DFT results

With BEEF-vdW, we obtain for the (010) CaGaIr2Y surface [Imm2] (8.6 Å film) (remark: doubtful: it includes the strain energy of another functional's geometry) a surface energy of 1.37 J/m².

With HSE06 hybrid DFT, we obtain for the (010) AlBIn2Sb4 surface [Cm] (6.4 Å film) (remark: doubtful: it includes the strain energy of another functional's geometry) a surface energy of 0.42 J/m².

With vdW-DF3-opt2, we obtain for a Cl-for-Se substitution (Cl_Se) (4-fold site) in AgRbSe3 [C2/c] (1 in 18) a calculated widest gap near the Fermi level of 0.498 eV and a calculated gap between filled and empty levels of 0.000 eV.

With HSE06 hybrid DFT, we obtain for the (100) surface of CsCuF3 [P4/mbm] (6.4 Å film) (remark: doubtful: this k-mesh is coarse for a metal) an ionization energy of 7.85 eV.

With HSE06 hybrid DFT, we obtain for a Si-for-Al substitution (Si_Al) in AlIn2N4Sc [R3m] (1 in 4) a calculated widest gap near the Fermi level of 1.917 eV and a calculated gap between filled and empty levels of 0.000 eV.

Calculations on Al5BN6 [P-62m] with rVV10 yield a highest zone-centre vibration of the computed cell of 1021 cm⁻¹.

Calculations on Ti4Fe4Co3IrIn4 [P-43m] with SevenNet-0 (machine-learned potential) yield a formation energy of -0.26 eV per atom.

With HSE06 hybrid DFT, we obtain for the (11-20) MgPd4Sc2Sn surface [R-3m] (4.6 Å film) a calculated band gap of 0.00 eV.

With OFR2, we obtain for LiCrSe2 [R-3m] a largest spin moment on one atom of 3.049 μB.

With GGA-PBEsol, we obtain for neutral antisite Al on the B sublattice (Al_B) in Al3B2Ru4 [P4/mmm] (36-atom cell, from the pure elements) a formation energy of 1.73 eV.

With PBEsol+DMFT, we obtain for a Ge-for-Al substitution (Ge_Al) (14-fold site) in Al3V2 [C2/m] (11.1% Ge) a largest lasting moment of a d shell in the paramagnet of 0.181 μB and a largest instantaneous moment of a d shell of 1.896 μB.

Calculations on H4Lu3O4ScSe4 [Cm] with BEEF-vdW (remark: doubtful: it includes the strain energy of another functional's geometry) yield an energy of mixing from LuHOSe and ScHOSe in the P21/m structure of 3.461 meV/atom.

Calculations on MgSn2Y [P4/mmm] with GGA-PBEsol yield a density of states within about 0.4 eV of the Fermi level of 0.496 states/eV per atom.

With r2SCAN meta-GGA, we obtain for neutral N in an interstitial position (N_i) in AlS8Ta4 [I-4m2] (26-atom cell) a largest shift of a host atom of 0.748 Å.

With HSE06 hybrid DFT, we obtain for MgO3Si [Imm2] a calculated widest gap near the Fermi level of 6.631 eV and a calculated gap between filled and empty levels of 6.631 eV. In the lab, MgO3Si (enstatite, Pbca) shows a band gap of 8.8 eV (300 K, normal-incidence specular reflectance).

Calculations on a Si-for-N substitution (Si_N) in GaInNSb [Pmn2_1] (1 in 8) with GGA-PBEsol yield a substitution energy of 0.15 eV.

Calculations on As2Ba2Ge [P2_1/c] with mBJ yield a calculated band gap of 0.78 eV.

With r2SCAN meta-GGA, we obtain for the (001) surface of Ti2ZnO [Cmcm] (10.3 Å film) a mean distance to the nearest neighbour of 2.169 Å, a distance between the film's outermost nuclei of 8.773 Å and a shortest distance between two atoms of 1.986 Å.

With GGA-PBEsol, we obtain for the (110) surface of Hf5Ru4Ni [P4/mmm] (6.8 Å film) (remark: doubtful) a density of states within about 0.2 eV of the Fermi level of 0.643 states/eV per atom.

With r2SCAN meta-GGA, we obtain for the (11-20) AlPdSr2 surface [R3m] (13.1 Å film) a surface energy of 0.65 J/m².

With DFT-LDA, we obtain for the (110) NTiW surface [I4_1md] (4.5 Å film) a work function of 4.06 eV.

Calculations on Mg substituting for In in Au6In [P4/mmm] (1 in 4) with GGA-PBEsol (remark: doubtful: the k-mesh, or the interpolation on it, may be too coarse) yield a density of states within about 0.4 eV of the Fermi level of 0.307 states/eV per atom.

With HSE06 hybrid DFT, we obtain for the (100) BaGe2NiRu surface [I-4m2] (8.1 Å film) a work function of 3.43 eV.

Calculations on AlAuCuMn [F-43m] with r2SCAN meta-GGA yield a largest spin moment on one atom of 3.758 μB.